Task: estimate the r²SCAN+rVV10 result for Co2RuSb4 (space group P21/c).
Answer: enthalpy of formation -0.12 eV/atom

Q: What does optB86b-vdW give for Ag3RuS8 (space group P1)?
A: The enthalpy of formation is -0.02 eV/atom.

Task: estimate the HSE06 result for orthorhombic Ba$_{3}$Sr$_{6}$La$_{6}$Al$_{6}$Re$_{4}$O$_{35}$ (space group Immm).
Answer: enthalpy of formation -2.87 eV/atom

Task: estimate the r2SCAN result for triclinic TaSiO$_{4}$ (space group P1).
Answer: enthalpy of formation -2.91 eV/atom

Q: What does r2SCAN give for orthorhombic MgInAlO$_{4}$ (space group Pnma)?
A: The enthalpy of formation is -2.62 eV/atom.

Task: estimate the r²SCAN+U result for monoclinic Fe$_{3}$O$_{4}$ (space group C2/m).
Answer: enthalpy of formation -1.62 eV/atom
When Fe3O4 (cubic, Fd-3m) is measured, the formation enthalpy is -1118 kJ/mol.

Q: What does r2SCAN give for monoclinic ZnInGeN$_{3}$ (space group P2$_{1}$)?
A: The enthalpy of formation is -0.21 eV/atom.

Q: What does r2SCAN give for tetragonal Co$_{2}$B (space group I4/mcm)?
A: The enthalpy of formation is -0.18 eV/atom.

Task: estimate the r²SCAN+rVV10 result for monoclinic AgTiNbO$_{5}$ (space group Cm).
Answer: enthalpy of formation -2.55 eV/atom

Task: estimate the r²SCAN+U result for ZnCrF4 (space group P21/c).
Answer: enthalpy of formation -2.64 eV/atom

Q: What does r2SCAN give for rhombohedral ZnGaN$_{2}$ (space group R-3m)?
A: The enthalpy of formation is -0.23 eV/atom.

Q: What does r2SCAN give for Zr2SiN4 (space group Pmna)?
A: The enthalpy of formation is -1.51 eV/atom.

Task: estimate the r²SCAN+U result for SrZnNiO3 (space group Pmc21).
Answer: enthalpy of formation -1.96 eV/atom

Q: What does r²SCAN+U+rVV10 give for triclinic Mg$_{3}$Co$_{9}$Si$_{16}$O$_{39}$(CN)F$_{9}$ (space group P1)?
A: The enthalpy of formation is -2.67 eV/atom.

Q: What does r²SCAN+rVV10 give for triclinic Ti$_{2}$WO$_{7}$ (space group P1)?
A: The enthalpy of formation is -2.92 eV/atom.

Task: estimate the r2SCAN result for Sr2SnWO6 (space group R-3).
Answer: enthalpy of formation -2.62 eV/atom

Q: What does r2SCAN give for rhombohedral ordered Mg$_{0.5}$Hg$_{0.5}$O (space group R-3m)?
A: The enthalpy of formation is -1.69 eV/atom.

Task: estimate the r2SCAN result for CoPd2ZrO6 (space group P-1).
Answer: enthalpy of formation -1.60 eV/atom

Task: estimate the r2SCAN result for trigonal SrBiRuO$_{6}$ (space group P312).
Answer: enthalpy of formation -1.57 eV/atom

Q: What does r²SCAN+rVV10 give for orthorhombic Cu$_{2}$Se$_{3}$ (space group Pbam) (non-spin-polarized)?
A: The enthalpy of formation is -0.13 eV/atom.

Q: What does r2SCAN give for monoclinic Zn$_{2}$In$_{2}$NbN$_{5}$ (space group C2)?
A: The enthalpy of formation is -0.38 eV/atom.

Q: What does r2SCAN give for tetragonal CaZrO (space group I4$_{1}$md)?
A: The enthalpy of formation is -1.69 eV/atom.

Q: What does r2SCAN give for Zn2Au2O3 (space group P2/c)?
A: The enthalpy of formation is -0.92 eV/atom.

Task: estimate the r²SCAN+U result for monoclinic LiCoVO$_{4}$ (space group C2/c).
Answer: enthalpy of formation -2.14 eV/atom